r2SCAN+rVV10 gives NbO2 [I41/amd, no. 141] a magnetic moment of 0.00 μ_B/atom. r2SCAN meta-GGA gives Ti3NbB3O13 [R3, no. 146] a magnetic moment of 0.00 μ_B/atom. r2SCAN meta-GGA predicts that In3AlSe4 [P3m1] has a magnetic moment of 0.00 μ_B/atom. r2SCAN meta-GGA gives LiInS2 [P3m1, no. 156] a magnetic moment of 0.00 μ_B/atom. r2SCAN+rVV10 predicts that Zr3SeS5 [P31m, no. 157] has a magnetic moment of 0.00 μ_B/atom. r2SCAN meta-GGA gives TiTa3 [C2/m, no. 12] a magnetic moment of 0.00 μ_B/atom. r2SCAN meta-GGA predicts that Nb3Au [Pm-3n] (remark: the magnetic order is undecided) has a magnetic moment of 0.17 μ_B/atom. vdW-DF3-opt2 predicts that LiNdTe5Se [Pmmn] (remark: 4f moments left out) has a magnetic moment of 0.00 μ_B/atom. r2SCAN+U gives LiCr(SeO3)2 [P3, no. 143] (remark: the magnetic order is undecided) a magnetic moment of 0.10 μ_B/atom. r2SCAN+rVV10 gives MgGa2GeN4 [Cmc21, no. 36] a magnetic moment of 0.00 μ_B/atom. r2SCAN+U predicts that CuPd3O4 [Cmmm, no. 65] has a magnetic moment of 0.00 μ_B/atom. r2SCAN+U predicts that ZnNi2SeO6 [R-3, no. 148] has a magnetic moment of 0.00 μ_B/atom. r2SCAN meta-GGA predicts that KBa11Ru3OsH24O3F [Pm] has a magnetic moment of 0.00 μ_B/atom. r2SCAN meta-GGA gives Si5P3H3 [P63] a magnetic moment of 0.00 μ_B/atom. r2SCAN meta-GGA gives Ag2AlO2 [R-3m, no. 166] a magnetic moment of 0.00 μ_B/atom. r2SCAN+rVV10 gives MgCuSn [F-43m, no. 216] a magnetic moment of 0.00 μ_B/atom. r2SCAN meta-GGA predicts that CrNbO4 [P2/c] has a magnetic moment of 0.00 μ_B/atom. r2SCAN meta-GGA gives Ba2LaAgHf4O12 [Pm, no. 6] a magnetic moment of 0.00 μ_B/atom. r2SCAN meta-GGA predicts that LaY3Rh3PtSbTe3 [Amm2, no. 38] has a magnetic moment of 0.00 μ_B/atom. r2SCAN meta-GGA predicts that W2Tc5Ge2 [Cmcm] has a magnetic moment of 0.00 μ_B/atom. r2SCAN+rVV10 predicts that CeMo2O8 [P-3m1, no. 164] has a magnetic moment of 0.00 μ_B/atom. r2SCAN+U gives VO2F [Cmcm, no. 63] a magnetic moment of 0.00 μ_B/atom. r2SCAN+rVV10 gives NdTh4As5 [I4/m] (remark: 4f moments left out) a magnetic moment of 0.00 μ_B/atom. r2SCAN meta-GGA gives InGa25N4 [R-3m] a magnetic moment of 0.00 μ_B/atom.